Simulation summary

[r2SCAN meta-GGA] tetragonal SrHfO3, under 3 GPa: lattice constant a = 5.695 Å, lattice constant c = 8.234 Å, density = 7.812 g/cm³, mean distance to the nearest neighbour = 2.166 Å, mean distance from the Hf site to its 6 nearest neighbours = 2.059 Å [expt.: SrHfO3 (perovskite) at ambient pressure: density = 7.74 g/cm³ (from unit-cell volume)]
[DFT (PBEsol)] In2Al5P5Sb2 (R3m), +1.5% uniaxial strain along [11-20] (remark: doubtful: the gap is so narrow that the bands may be crossed or inverted): calculated band gap = 0.04 eV
[HSE06+D3] C2H4N2S2 (#14): electron effective mass = 1.14 m_e
[HSE06 hybrid DFT] YTaN2O (Fmmm) (remark: doubtful): electron effective mass = 0.36 m_e
[PET-OMat-S (machine-learned potential)] Mg2Sc2Au (I4/mmm): shear modulus (Hill average) = 24.71 GPa, Young's modulus (Hill average) = 64.12 GPa, elastic constant C11 = 76.97 GPa, elastic constant C12 = 33.40 GPa, elastic constant C13 = 48.36 GPa, elastic constant C33 = 60.81 GPa
[r2SCAN meta-GGA] MgTe (#216), -4.5% strain along [111], no Poisson relaxation: mean distance to the nearest neighbour = 2.743 Å, shortest distance from Te to its first shell of neighbours = 2.743 Å, longest distance from Te to its first shell of neighbours = 2.762 Å
[r2SCAN meta-GGA] Sc4ZrN5 (I4/m): density = 4.930 g/cm³, mean distance to the nearest neighbour = 2.246 Å, lattice constant a = 7.137 Å, lattice constant c = 4.510 Å, mean distance from the Sc site to its 6 nearest neighbours = 2.258 Å
[HSE06+BSE] HfW2O8 (#164), biaxially strained by +1% in the (0001) plane: binding energy of the lowest direct exciton = 1.328 eV, energy of the lowest bright exciton = 3.962 eV, refractive index at 589 nm with excitons = 2.044
[MS1] CoV (#221): mean Fermi velocity = 3.173 10⁵ m/s, spin polarisation near the Fermi level = 58.16 %, largest spin moment on one atom = 1.473 μB
[mTASK] LaAsO3 (R3m) (remark: doubtful): electron effective mass = 3.29 m_e
[DFT (PBEsol)] Li10SiP2Se12 (#105), +1% uniaxial strain parallel to [100]: volume = 21.7 Å³/atom
[DFT-LDA] Ti2VS2Se4 (#156), constrained to the Nb2VS2Se4 lattice: magnetic moment = 0.05 μB/atom